At the DFT (r2SCAN) level, Ga5Ca6 in Immm shows a hyperbolic bandwidth of 0.00 eV and an average imaginary part of the interband relative permittivity (800–2500 nm) of 41.
According to DFT (r2SCAN), Zn6AgSc2 in P6/mmm has a hyperbolic bandwidth of 0.00 eV and an average imaginary part of the interband relative permittivity (800–2500 nm) of 45.
At the DFT (r2SCAN) level, Sc3Rh2Sn in P4/mmm shows a hyperbolic bandwidth of 0.00 eV and an average imaginary part of the interband relative permittivity (800–2500 nm) of 41.
At the DFT (r2SCAN) level, CrSi2-type Al2W shows a hyperbolic bandwidth of 0.00 eV and an average imaginary part of the interband relative permittivity (800–2500 nm) of 35.
At the DFT (r2SCAN) level, Au4Ga2Sn5 in C2/m shows a hyperbolic bandwidth of 0.00 eV and an average imaginary part of the interband relative permittivity (800–2500 nm) of 73.
According to DFT (r2SCAN), In3La in I4/mmm has a hyperbolic bandwidth of 0.00 eV and an average imaginary part of the interband relative permittivity (800–2500 nm) of 51.
At the DFT (r2SCAN) level, Ca6Mg5Sn in Cmmm shows a hyperbolic bandwidth of 0.00 eV and an average imaginary part of the interband relative permittivity (800–2500 nm) of 24.
According to DFT (r2SCAN), Ga3Cu4PtLa2 in P-4m2 has a hyperbolic bandwidth of 0.00 eV and an average imaginary part of the interband relative permittivity (800–2500 nm) of 41.
According to r²SCAN+rVV10, La8As3Te4S in R-3m has a hyperbolic bandwidth of 0.00 eV and an average imaginary part of the interband relative permittivity (800–2500 nm) of 9.5.
According to DFT (r2SCAN), RhNi3Ca2Ge4 in P-4m2 has a hyperbolic bandwidth of 0.00 eV and an average imaginary part of the interband relative permittivity (800–2500 nm) of 43.
According to DFT (r2SCAN), Au6SrGe2 in P4/mmm has a hyperbolic bandwidth of 0.00 eV and an average imaginary part of the interband relative permittivity (800–2500 nm) of 33.
According to DFT (r2SCAN), Ga5Cu in I4/mcm has a hyperbolic bandwidth of 0.00 eV and an average imaginary part of the interband relative permittivity (800–2500 nm) of 100.
At the DFT (r2SCAN) level, Y5AgS4 in C2/m shows a hyperbolic bandwidth of 0.00 eV and an average imaginary part of the interband relative permittivity (800–2500 nm) of 30.
At the DFT (r2SCAN) level, Al3Ga2Ag6 in R-3m shows a hyperbolic bandwidth of 0.00 eV and an average imaginary part of the interband relative permittivity (800–2500 nm) of 51.
At the DFT (r2SCAN) level, Al4Mg in Immm shows a hyperbolic bandwidth of 0.00 eV and an average imaginary part of the interband relative permittivity (800–2500 nm) of 59.
At the DFT (r2SCAN) level, Y3Zn2 in P4/mbm shows a hyperbolic bandwidth of 0.00 eV and an average imaginary part of the interband relative permittivity (800–2500 nm) of 45.
According to DFT (r2SCAN), Nb4Ta3Zr in P4/mmm has a hyperbolic bandwidth of 0.00 eV and an average imaginary part of the interband relative permittivity (800–2500 nm) of 20.
According to DFT (r2SCAN), InZn3La4 in R-3m has a hyperbolic bandwidth of 0.00 eV and an average imaginary part of the interband relative permittivity (800–2500 nm) of 34.
According to DFT (r2SCAN), Pd4CaP3 in P4/mmm has a hyperbolic bandwidth of 0.00 eV and an average imaginary part of the interband relative permittivity (800–2500 nm) of 22.
According to DFT (r2SCAN), Au5AgCa4 in P4/mmm has a hyperbolic bandwidth of 0.00 eV and an average imaginary part of the interband relative permittivity (800–2500 nm) of 20.
At the DFT (r2SCAN) level, AlTiPd2 in P4/mmm shows a hyperbolic bandwidth of 0.00 eV and an average imaginary part of the interband relative permittivity (800–2500 nm) of 32.
According to DFT (r2SCAN), YSc5Zn4 in P4/mmm has a hyperbolic bandwidth of 0.00 eV and an average imaginary part of the interband relative permittivity (800–2500 nm) of 25.
At the DFT (r2SCAN) level, YFe3Si2 in P6/mmm shows a hyperbolic bandwidth of 0.00 eV and an average imaginary part of the interband relative permittivity (800–2500 nm) of 45.
At the DFT (r2SCAN) level, Zr2Rh3Ge in P63/mmc shows a hyperbolic bandwidth of 0.00 eV and an average imaginary part of the interband relative permittivity (800–2500 nm) of 45.